Simulation summary

## third transition state in the aqueous cleavage of the Si-O bond of Si(NH2)2(OH)-OSiH3 (a cluster model of silicon oxynitride) by HF, 3 further explicit waters, etchant at 1 mol/L, associative path; at this point: 3 H transfers
ωB97M-V/SMD//B3LYP-D4 results
Wiberg index of the scissile Si–O bond to the leaving group: 0.58
IAO-derived charge of the silicon center: 1.82 e
partial charge on the leaving oxygen from intrinsic atomic orbital analysis: -1.04 e

## first transition state for Si-O bond cleavage by F⁻ in the SiO2 cluster model Si(OH)3-OSi(OH)3 in water, 6 further explicit waters, etchant at 1 mol/L, associative path; at this point: Si-F forms
ωB97M-V/SMD//B3LYP-D4 results
Wiberg index of the scissile Si–O bond to the leaving group: 0.69
IAO-derived charge of the silicon center: 1.92 e
partial charge on the leaving oxygen from intrinsic atomic orbital analysis: -1.02 e
Wiberg bond index (WBI) for the incipient Si–F bond: 0.24

## the third transition state in the aqueous cleavage of the Si-O bond of SiF3-OSiH3 (a cluster model of SiO2) by HF2⁻, 3 further explicit waters, etchant at 1 mol/L, associative path; at this point: H transfer
ωB97M-V/SMD//B3LYP-D4 results
Wiberg index of the scissile Si–O bond to the leaving group: 0.44
IAO-derived charge of the silicon center: 2.00 e
partial charge on the leaving oxygen from intrinsic atomic orbital analysis: -0.91 e

## second saddle point on the path by which water, aided by HF, cleaves the Si–O bond of the SiO2 model compound Si(OSiH3)2(OH)-OSiH3 in aqueous solution, 3 further explicit waters, etchant at 1 mol/L, associative path; at this point: Si-O breaks and 2 H transfers
ωB97M-V/SMD//B3LYP-D4 results
Wiberg index of the scissile Si–O bond to the leaving group: 0.43
IAO-derived charge of the silicon center: 1.87 e
partial charge on the leaving oxygen from intrinsic atomic orbital analysis: -0.92 e

## the fourth transition state in the aqueous cleavage of the Si-O bond of SiF-O at a corner of the cage Si4O6, whose other corners bear H (a cluster model of SiO2) by acid hydrolysis with H3O⁺, 3 further explicit waters, etchant at 1 mol/L, associative path; at this point: Si-O breaks
ωB97M-V/SMD//B3LYP-D4 results
Wiberg index of the scissile Si–O bond to the leaving group: 0.15
IAO-derived charge of the silicon center: 1.92 e
partial charge on the leaving oxygen from intrinsic atomic orbital analysis: -0.87 e

## second intermediate in the aqueous cleavage of the Si-O bond of SiF3-OSiH3 (a cluster model of SiO2) by F⁻, 3 further explicit waters, etchant at 1 mol/L, associative path; at this point: adduct
ωB97M-V/SMD//B3LYP-D4 results
Wiberg index of the scissile Si–O bond to the leaving group: 0.55
IAO-derived charge of the silicon center: 1.98 e
partial charge on the leaving oxygen from intrinsic atomic orbital analysis: -1.02 e

## intermediate in the aqueous cleavage of the Si-O bond of Si(OH)3-OAs(OH)2 (a cluster model of arsenic-doped oxide) by F⁻, 3 further explicit waters, etchant at 1 mol/L, associative path; at this point: adduct
ωB97M-V/SMD//B3LYP-D4 results
Wiberg index of the scissile Si–O bond to the leaving group: 0.56
IAO-derived charge of the silicon center: 1.88 e
partial charge on the leaving oxygen from intrinsic atomic orbital analysis: -0.94 e
new-bond Si–F Wiberg index: 0.46

## the intermediate in the aqueous cleavage of the Si-O bond of Si(CH3)2(OH)-OSiH3 (a cluster model of a low-k organosilicate) by acid hydrolysis with H3O⁺, 3 further explicit waters, etchant at 1 mol/L, associative path; at this point: adduct
ωB97M-V/SMD//B3LYP-D4 results
Wiberg index of the scissile Si–O bond to the leaving group: 0.37
IAO-derived charge of the silicon center: 1.66 e
partial charge on the leaving oxygen from intrinsic atomic orbital analysis: -0.83 e